DFT results

r²SCAN+SOC run on KBiSSe in No. 160, neutral sulfur-on-selenium antisite, 28-atom cell, from the pure elements (remark: doubtful: it includes the strain energy of another functional's geometry) finished: formation energy = -0.02 eV
hybrid DFT (HSE06) run on Ca2MgCu4 in I4/mcm, (101) surface, 15.0 Å film finished: work function = 3.31 eV
DFT (r2SCAN) run on Co3Ni5 in No. 25, neutral cobalt-on-nickel antisite (site 5 of 5), 32-atom cell finished: mean outward shift of the defect site's first shell of neighbours = -0.002 Å, largest shift of a host atom = 0.016 Å
DFT (LDA) run on TaSiTe in No. 129, bromine dopant on a tellurium site, 1 in 8 (remark: doubtful: it includes the strain energy of another functional's geometry) finished: substitution energy = -0.03 eV
DFT-PBEsol run on TlNbOF4 in C2, (100) surface, 4.6 Å film finished: surface energy = 0.14 J/m2
DFT-PBEsol run on Y4SiAs2Se in No. 119, (100) facet, 14.3 Å film finished: surface energy = 0.78 J/m2
PET-OMAD-S (machine-learned potential) run on BaSr3Ge2As4 in No. 4 finished: transverse speed of sound in a polycrystal = 2.191 km/s, elastic Debye temperature = 238.7 K
vdW-DF-cx run on Ti4Co3 in No. 176, (0001) facet, 6.3 Å film finished: work function = 3.69 eV
OFR2 run on Zn6Se5Te in P31m, (10-10) surface, 18.1 Å film finished: ionization potential = 5.54 eV
PBEsol+SOC run on CsRbMgMnF6 in No. 47 finished: magnetic moment = 0.50 μB/atom
r²SCAN+D3(BJ) run on W2MoS5Te in No. 156, neutral vacancy on the sulfur sublattice (site 3 of 5), 36-atom cell finished: net spin moment of the cell = 0.075 μB, largest spin moment on one atom = 0.020 μB
PET-OMat-S (machine-learned potential) run on Nb6NiAu in Pm-3, Pt substituting for Ni, 1 in 4 finished: substitution energy = -1.49 eV
hybrid DFT (HSE06) run on Ir2Cu3Al5 in No. 12 finished: density of states within about 0.4 eV of the Fermi level = 0.270 states/eV per atom
PET-MAD-S 1.6 (machine-learned potential) run on Ca2Mg3Zn in No. 166, indium dopant on a zinc site, 1 in 4 finished: substitution energy = -0.77 eV
PET-OMat-S (machine-learned potential) run on AuAsTe in No. 12 (remark: doubtful: it relaxed to a cell whose proportions differ from the given one's by over 8%) finished: formation energy = -0.03 eV/atom
DFT (r2SCAN) run on Bi3SeS3 in No. 11 finished: density of states within about 0.4 eV of the Fermi level = 0.257 states/eV per atom